Computed values

PBEsol ΔSCF on r2SCAN+rVV10 geometries gives an O atom (bonded to O and 3 Mg of the surface) of adsorbed atomic O on fluorinated MgO(111), with 13.1 bridging F per nm² (surface coverage 1.09 nm⁻²) (remark: its lab check passed, but had no case like this; a bond of the surface opens) an O 1s BE (vs. E_vac of the adsorbate-free surface, one-point calibration to experiment) of 538.67 eV and a ΔE_B(O 1s) relative to the substrate line of 1.95 eV.

r2SCAN ΔSCF on r2SCAN+rVV10 geometries predicts that a surface O atom (bonded to Si, and to Si of the adsorbate; 0.4 Å below the adsorbate-free surface's top heavy atom) beside the adsorbed product of the step O-H* + SiMe3Cl → O-SiMe2Cl* + CH4 on α-cristobalite SiO2(101) with 4.9 single silanols per nm² (coverage 0.61 per nm²) (remark: its lab check passed, but had no case like this; the product may have lower forms) has an O 1s BE (vs. E_vac of the adsorbate-free surface, one-point calibration to experiment) of 537.96 eV, a ΔE_B(O 1s) relative to the substrate line of -0.01 eV, an O 1s XPS shift due to initial-state effects, measured from the substrate's own peak of 0.09 eV and a final-state (screening) contribution to the O 1s binding energy shift from the substrate line of -0.10 eV.